DFT results

At the DFT-LDA level, a 2D sheet of WSSe (remark: doubtful) shows an ionization potential of 5.33 eV. According to PBE+D3(BJ), a 2D sheet of hafnium(IV) selenide has an ionization potential of 5.47 eV. According to DFT (PBEsol), a 2D sheet of MoSeTe (parallel bilayer, Se-on-Te stacking) (remark: doubtful) has an ionization potential of 4.31 eV. At the r2SCAN+rVV10 level, a sheet of SnS2 (two layers, turned 180°, S over S) shows an ionization potential of 7.07 eV. At the PBEsol0 level, a 2D sheet of tungsten(IV) sulfide (parallel-stacked bilayer, S on top of S) shows an ionization potential of 6.31 eV. At the PBE+D3(BJ) level, a 2D sheet of cadmium dichloride shows an ionization potential of 7.96 eV. According to HSE06 hybrid DFT, a 2D sheet of molybdenum(IV) telluride has an ionization potential of 5.22 eV. At the PBE+D3(BJ) level, a 2D sheet of indium(II) sulfide (bilayer, 180° twist, S above a hollow site) shows an ionization potential of 6.07 eV. According to DFT-LDA, a sheet of InTe (two layers, parallel, Te over Te) has an ionization potential of 5.25 eV. According to PBE0@PBE, a 2D sheet of antimony(III) selenide (bilayer, 0° twist, Se over deeper-lying Se) (remark: doubtful: the step to a band edge, which was taken from another method's bands, may not hold here) has an ionization potential of 5.44 eV. At the DFT-LDA level, a 2D sheet of Sb2SeTe2 (remark: doubtful) shows an ionization potential of 5.17 eV. According to PBE+D3(BJ), a sheet of ZrAsBr (two layers, turned 180°, As over As) (remark: doubtful) has an ionization potential of 4.49 eV. At the DFT-LDA level, a 2D sheet of Bi2Se2Te shows an ionization potential of 6.12 eV. At the DFT (PBE) level, a sheet of TiSe2 (two layers, turned 180°, Se over Ti) shows an ionization potential of 5.92 eV. At the HSEsol level, a 2D sheet of dibismuth tritelluride (parallel-stacked bilayer, Te on top of Te) shows an ionization potential of 5.51 eV. At the r2SCAN+D4 level, a 2D sheet of InGaTe2 (bilayer, one layer rotated by 180°, Te directly above Te) (remark: doubtful) shows an ionization potential of 5.26 eV. At the r2SCAN+rVV10 level, a 2D sheet of zirconium disulphide (parallel bilayer, S-on-Zr stacking) shows an ionization potential of 6.70 eV. At the DFT (PBE) level, a 2D sheet of platinum disulphide (bilayer, one layer rotated by 180°, S over deeper-lying S) (remark: doubtful) shows an ionization potential of 5.67 eV. According to DFT-LDA, a sheet of PtSSe (two layers, parallel, Se over Se) (remark: doubtful) has an ionization potential of 5.63 eV. At the r2SCAN meta-GGA level, a 2D sheet of InGaSSe (remark: doubtful) shows an ionization potential of 6.63 eV. At the rev-vdW-DF2 level, a 2D sheet of gallium monoselenide (bilayer, one layer rotated by 180°, Se directly above Se) shows an ionization potential of 5.79 eV. According to PBEsol+D3, a 2D sheet of BiSbSeTe2 (two monolayers stacked with a 180° twist, tellurium above antimony) (remark: doubtful) has an ionization potential of 5.03 eV. At the PBE+D3(BJ) level, a sheet of InGaS2 (two layers, turned 180°, S over a hollow) (remark: doubtful) shows an ionization potential of 6.31 eV. At the LAK level, a sheet of MoS2 (two layers, turned 180°, S over Mo) shows an ionization potential of 5.65 eV. At the r2SCAN meta-GGA level, a 2D sheet of molybdenum(IV) selenide shows an ionization potential of 5.50 eV. At the PBE+D3 level, a 2D sheet of indium(II) selenide (parallel bilayer, Se-on-In stacking) shows an ionization potential of 5.64 eV. According to r2SCAN meta-GGA, a sheet of WTe2 has an ionization potential of 4.81 eV. According to PBE+D3(BJ), a 2D sheet of platinic oxide (bilayer, one layer rotated by 180°, O over deeper-lying O) has an ionization potential of 6.99 eV. According to r2SCAN meta-GGA, a 2D sheet of SnBiSbS4 (remark: doubtful) has an ionization potential of 5.97 eV. At the PBE+D3(BJ) level, a 2D sheet of gallium monotelluride (bilayer, 180° twist, Te above a hollow site) shows an ionization potential of 4.80 eV. According to DFT-LDA, a 2D sheet of NiClBr (bilayer, one layer rotated by 180°, Cl directly above Cl) (remark: doubtful) has an ionization potential of 5.31 eV. According to DFT-LDA, a 2D sheet of CdInAlS4 (bilayer, one layer rotated by 180°, S over deeper-lying S) (remark: doubtful) has an ionization potential of 5.05 eV.